Simulation summary

- In4Sb3P (Cm): GGA-PBEsol wavenumber of the lowest-lying optical phonon at the Brillouin zone centre (negative if imaginary) 26.38 cm^-1
- TaMoIr2 (I-4m2): HSE12s wavenumber of the lowest-lying optical phonon at the Brillouin zone centre (negative if imaginary) 107.6 cm^-1
- Pt$_{2}$CuSi (P4/mmm): MACE-MPA-0 (machine-learned potential) wavenumber of the lowest-lying optical phonon at the Brillouin zone centre (negative if imaginary) 37.95 cm^-1
- Cd$_{3}$Zn$_{2}$S$_{4}$Se (R3m), -1.5% [11$\bar{2}$0] uniaxial strain, lateral dimensions fixed: Stillinger-Weber (force field) wavenumber of the lowest-lying optical phonon at the Brillouin zone centre (negative if imaginary) 48.19 cm^-1
- AgTlI$_{4}$ (I$\bar{4}$), external pressure of 3 GPa: r²SCAN wavenumber of the lowest-lying optical phonon at the Brillouin zone centre (negative if imaginary) 32.56 cm^-1
- Ag4Sn2S2Te3Se (P1): r²SCAN wavenumber of the lowest-lying optical phonon at the Brillouin zone centre (negative if imaginary) 23.83 cm^-1
- SiO$_{2}$ (C2), -2.4% biaxial (010) strain at constant perpendicular cell length: HISS wavenumber of the lowest-lying optical phonon at the Brillouin zone centre (negative if imaginary) 37.12 cm^-1
- Ti$_{4}$AgC$_{2}$Sb (P$\bar{6}$m2): GGA-PBEsol wavenumber of the lowest-lying optical phonon at the Brillouin zone centre (negative if imaginary) 63.42 cm^-1, phonon contribution to the basal-plane electrical resistivity at 300 K 28.28 μΩ-cm, ρ$_{c}$ (phonon-limited, 300 K) 43.31 μΩ-cm, 300 K electron mean free path 5.512 nm